Formula  System  Method  Remark  Result
gallium zinc oxide (amorphous, 1 Ga per 1 Zn)  Ga atom (bonded to 4 O; 3.73 Å from the defect) at an O vacancy (charge +2; the missing O was bonded to 2 Ga and 1 Zn; nearest metals Zn at 2.1 Å, Ga at 2.1 Å, Ga at 2.5 Å, Ga at 3.1 Å and Ga at 3.7 Å)  HSE06 on r2SCAN geometries  such values missed their lab check; a learned potential made the glass; includes a lasting rearrangement of the glass  quadrupole coupling C_Q of ⁷¹Ga -14.7 MHz
amorphous indium gallium zinc oxide with an atomic ratio of In:Ga:Zn = 1:4:1  Ga atom (with a share of the trapped electrons; neighbours O at 1.96, 1.96 and 1.96 Å; nearest metal In at 2.67 Å; 1.53 Å from the defect) at an O vacancy with one H 2.0 Å away (charge -1; as H on metal; the missing O was bonded to 1 In and 2 Ga; the metals nearest to the vacant site are Ga at 1.5 Å, In at 1.6 Å, Ga at 2.3 Å, Ga at 3.3 Å and Zn at 3.6 Å)  DFT-r2SCAN  such values missed their lab check; a learned potential made the glass; metals trap two of the electrons, and in HSE06 such forms are almost never as stable as charge +1  quadrupole coupling C_Q of ⁷¹Ga -16.9 MHz; field-gradient asymmetry η 0.31
amorphous Ga2O3 (a-Ga2O3)  Ga atom (bonded to 5 O; 3.03 Å from the defect) at interstitial H (charge +1; as a hydroxyl; nearest metals Ga at 2.4 Å, Ga at 2.5 Å, Ga at 2.8 Å, Ga at 3.0 Å and Ga at 3.1 Å)  DFT-r2SCAN  such values missed their lab check; a learned potential made the glass; includes a lasting rearrangement of the glass  quadrupole coupling C_Q of ⁷¹Ga -18.5 MHz; field-gradient asymmetry η 0.14
amorphous In-Ga-Zn oxide (In:Ga:Zn = 2:3:1)  Ga atom (neighbours O at 1.88, 1.90 and 1.90 Å; H at 1.53 Å; nearest metal Ga at 3.06 Å; 1.53 Å from the defect) at interstitial H (charge -1; as H on metal; nearest metals Ga at 1.5 Å, Ga at 2.4 Å, Ga at 2.8 Å, Ga at 3.1 Å and Ga at 3.3 Å)  DFT-r2SCAN  such values missed their lab check; a learned potential made the glass; usually not the lowest form at this charge; includes a lasting rearrangement of the glass  quadrupole coupling C_Q of ⁷¹Ga -35.5 MHz; field-gradient asymmetry η 0.43
gallium zinc oxide (amorphous, 2 Ga per 1 Zn)  Ga atom (bonded to 4 O; 2.91 Å from the defect) at interstitial H (charge -1; as H on metal; nearest metals Zn at 1.6 Å, Ga at 1.8 Å, Ga at 2.9 Å, Zn at 3.1 Å and Zn at 3.2 Å)  LAK on r2SCAN geometries  such values missed their lab check; a learned potential made the glass; usually not the lowest form at this charge  quadrupole coupling C_Q of ⁷¹Ga -21.0 MHz
indium gallium oxide (amorphous, 1 In per 5 Ga)  Ga atom (bonded to 4 O; 3.87 Å from the defect) at an O vacancy holding one H (charge +1; as H on metal; the missing O was bonded to 3 Ga; nearest metals Ga at 1.5 Å, Ga at 1.9 Å, Ga at 3.4 Å, Ga at 3.6 Å and Ga at 3.6 Å)  HSE06 on r2SCAN geometries  such values missed their lab check; a learned potential made the glass; includes a lasting rearrangement of the glass  quadrupole coupling C_Q of ⁷¹Ga 22.5 MHz
indium gallium oxide (amorphous, 2 In per 1 Ga)  Ga atom (bonded to 5 O; 3.92 Å from the defect) at an O vacancy holding one H (charge -1; as H on metal; the missing O was bonded to 1 In and 2 Ga; nearest metals In at 1.7 Å, Ga at 1.9 Å, Ga at 2.4 Å, In at 3.2 Å and Ga at 3.4 Å)  HSE06 on r2SCAN geometries  such values missed their lab check; a learned potential made the glass; it may ionize in a larger cell; metals trap two of the electrons, and in HSE06 such forms are almost never as stable as charge +1  quadrupole coupling C_Q of ⁷¹Ga 13.0 MHz
gallium zinc oxide (amorphous, 5 Ga per 1 Zn)  Ga atom (with a share of the trapped electrons; neighbours O at 1.90, 1.93 and 2.04 Å; nearest metal Ga at 2.51 Å; 2.11 Å from the defect) at an O vacancy holding one H (charge -1; as H on metal; the missing O was bonded to 3 Ga; nearest metals Ga at 1.6 Å, Ga at 2.1 Å, Ga at 2.2 Å, Zn at 3.2 Å and Ga at 3.6 Å)  DFT-r2SCAN  such values missed their lab check; a learned potential made the glass; metals trap two of the electrons  quadrupole coupling C_Q of ⁷¹Ga 33.4 MHz; field-gradient asymmetry η 0.23
indium gallium oxide (amorphous, 1 In per 1 Ga)  Ga atom (bonded to 4 O at 1.79 to 1.89 Å), quenched structure 8, no defects  LAK on r2SCAN geometries  such values missed their lab check; a learned potential made the glass  quadrupole coupling C_Q of ⁷¹Ga -17.8 MHz
amorphous indium gallium zinc oxide with an atomic ratio of In:Ga:Zn = 3:2:1  Ga atom (bonded to 4 O; 3.98 Å from the defect) at an O vacancy holding one H (charge +1; as H on metal; the missing O was bonded to 3 In; nearest metals In at 2.0 Å, In at 2.5 Å, In at 3.2 Å, In at 3.3 Å and Ga at 3.5 Å)  DFT-r2SCAN  such values missed their lab check; a learned potential made the glass  quadrupole coupling C_Q of ⁷¹Ga 23.3 MHz; field-gradient asymmetry η 0.30
indium gallium oxide (amorphous, 1 In per 2 Ga)  Ga atom (bonded to 4 O at 1.80 to 1.87 Å) (the lower in coupling of 2 such), quenched structure 8, no defects  r2SCAN with semicore states  such values missed their lab check; a learned potential made the glass  quadrupole coupling C_Q of ⁷¹Ga 14.6 MHz
amorphous indium gallium zinc oxide with an atomic ratio of In:Ga:Zn = 1:2:1  Ga atom (bonded to 4 O; 3.01 Å from the defect) at an O vacancy holding one H (charge +1; as H on metal; the missing O was bonded to 2 Ga and 1 Zn; nearest metals Ga at 1.7 Å, Zn at 2.2 Å, Ga at 2.9 Å, Ga at 3.0 Å and Zn at 3.3 Å)  HSE06 on r2SCAN geometries  such values missed their lab check; a learned potential made the glass; includes a lasting rearrangement of the glass  quadrupole coupling C_Q of ⁷¹Ga -21.4 MHz
a-InGaZnO4 cooled at a rate of 3 × 10¹² K/s  Ga atom (bonded to 4 O; to 5 O without the defect; 2.43 Å from the defect) at an O vacancy (charge +2; the missing O was bonded to 2 Ga and 2 Zn; nearest metals Ga at 2.1 Å, Zn at 2.2 Å, Zn at 2.3 Å, Ga at 2.4 Å and In at 3.4 Å)  LAK on r2SCAN geometries  such values missed their lab check; a learned potential made the glass; the sign means little, as η is near 1  quadrupole coupling C_Q of ⁷¹Ga -13.2 MHz
amorphous indium gallium zinc oxide with an atomic ratio of In:Ga:Zn = 3:1:1  Ga atom (bonded to 4 O; 3.72 Å from the defect) at interstitial H (charge -1; as a hydroxyl; nearest metals Ga at 2.4 Å, In at 2.5 Å, In at 2.6 Å, Ga at 2.9 Å and In at 3.1 Å)  LAK on r2SCAN geometries  such values missed their lab check; a learned potential made the glass; it may ionize in a larger cell; metals trap two of the electrons, and in HSE06 such forms are almost never as stable as charge +1; includes a lasting rearrangement of the glass  quadrupole coupling C_Q of ⁷¹Ga -21.4 MHz